Computed values

crystal, space group, case, theory, remark, result
Ca3SSe2, Immm, -, DFT (LDA), -, hole mass (harmonic mean over directions) 0.413 m_e
tetragonal InGa2Al2As5, "I-4m2, #119", -1.5% strain applied along the [110] axis, SevenNet-0 (machine-learned potential), -, lowest optical phonon at the zone centre (negative if imaginary) 49.20 cm⁻¹
monoclinic ordered Ni4Sn0.5Ge0.5, "C2/m, #12", fixed Pd8SnGe cell, HSE03, -, density of states within about 0.2 eV of the Fermi level 0.419 states/eV per atom; spin polarisation near the Fermi level -17.35 %; largest spin moment on one atom 1.016 μB
tetragonal Hf5Pd, "P4/mmm, #123", -, MACE-MPA-0 (machine-learned potential), -, energy of formation -0.22 eV per atom
monoclinic BaAg2GeS2Te2, "C2, #5", -, PET-MAD-S 1.6 (machine-learned potential), -, energy of formation -0.77 eV per atom
hexagonal magnesium diboride, -, -, optB88-vdW, -, density of states within about 0.4 eV of the Fermi level 0.227 states/eV per atom
monoclinic ordered GeS0.75Te0.25, "C2/m, #12", -, DFT (PBEsol), -, lowest optical phonon at the zone centre (negative if imaginary) -113.0 cm⁻¹
triclinic CuAgHgGeS3Te, "P1, #1", -, HSE12s, -, energy of mixing from Ag2HgGeS3Te and Cu2HgGeS3Te in the Cm structure 2.594 meV/atom
tetragonal In6AlN7, "I-4m2, #119", -, SOGGA11, doubtful: it includes the strain energy of another functional's geometry, energy of formation 0.08 eV per atom
tetragonal FePb2, "I4/mcm, #140", -, HISS, -, density of states within about 0.2 eV of the Fermi level 0.396 states/eV per atom; spin polarisation near the Fermi level -6.54 %; largest spin moment on one atom 3.159 μB
galena (PbS), Fm-3m, "+1% uniaxial strain along [110], other dimensions held", r²SCAN+SOC, -, "energy relative to the unstrained cell 0.774 meV/atom; uniaxial stress, positive in tension 0.985 GPa"
trigonal ordered Sn0.25Ge0.625Si0.125, "P3m1, #156", +3% strain applied along the [0001] axis, GFN1-xTB (tight binding), -, "energy relative to the unstrained cell 6.707 meV/atom; uniaxial stress, positive in tension 2.599 GPa"
monoclinic In2Ga2S2TeSe, "Pm, #6", -, DFT (r2SCAN), doubtful: it relaxed to a cell whose proportions differ from the given one's by over 8%, mean electron mass 0.35 electron masses
monoclinic AgNCO, "P21/m, #11", -, rVV10, -, lowest optical phonon at the zone centre (negative if imaginary) 37.54 cm⁻¹
rhombohedral ordered Ni3Te1.5Se0.5, "R3, #146", -, DFT (r2SCAN), -, density of states within about 0.2 eV of the Fermi level 0.373 states/eV per atom
cubic ordered K1.5Li0.5O, "Pn-3m, #224", -, DFT (PBEsol), -, mean electron mass 0.42 electron masses